First-principles data

Formula	Space group	System	lab value	Theory	Remark	Result
TiTa2Si6	C222	(001) surface, 6.6 Å film	-	DFT-PBE	-	surface energy 2.36 J/m^2
Mg₂SeTe₃Zn₂	Pmm2, no. 25	-	-	DFT-PBE	-	average volume per atom 30.2 Å³ per atom
lautite (AsCuS)	-	(001)-oriented surface, slab thickness = 10.9 Å	-	DFT (LDA)	doubtful: it includes the strain energy of another functional's geometry	surface energy 1.18 J/m^2
MoS₄Se₂W₂	-	neutral Se antisite on the W site (next to 4 S and 2 Se) in a sheet, 27-atom supercell	-	DFT-PBEsol	-	thickness t measured between outermost atomic centres 3.400 Å; average outward relaxation of the first-neighbor shell around the defect 0.101 Å; greatest distance moved by any host atom 0.196 Å
Al₂B₂N₃P	P6̄m2, no. 187	-	-	DFT (LDA)	-	average volume per atom 11.4 Å³ per atom
MnGaGe	P4/nmm	(001) surface, 5.9 Å film	-	DFT-PBE	doubtful	density of electronic states g(E) within roughly 0.2 eV on either side of the Fermi level 0.412 states/eV per atom; electron spin polarization in an energy window around EF 20.34 %
Cu(110) slab	Fm3̄m, no. 225	slab thickness = 5.0 Å	Cu (Fm-3m): mean surface energy = 1.65 J/m² (solid-vapour)	r²SCAN+rVV10	-	surface energy 2.13 J/m^2
Hf2Zr3NbN6	P3m1	Ta substituting for Nb, 1 in 4	-	DFT-PBEsol	-	substitutional energy 0.02 eV
MoSe₄Ta	P6̄m2, no. 187	neutral interstitial O atom, 24-atom supercell	-	DFT-r2SCAN	-	density of electronic states g(E) within roughly 0.4 eV on either side of the Fermi level 0.189 states/eV per atom
Sn3Se2Te	Immm	(100) surface, 8.7 Å film	-	DFT-HSE06	-	electron affinity 3.75 eV
N₅Sc₄Y	R3̄m, no. 166	C dopant on a N site (site 2 of 3), 1/15 substitution	-	DFT-HSE06	doubtful	net spin magnetisation per cell 0.002 μ_B; max. atomic spin moment ms 0.000 μ_B
Ge2Sc2Te5	P-3m1	Sn substituting for Sc, 1 in 8	-	rVV10	-	unit-cell parameter a 4.248 Å; lattice constant c 17.27 Å; doped-site bond distance d_avg, averaged over the 6 nearest neighbours 3.157 Å; relative change in volume per atom 0.827 %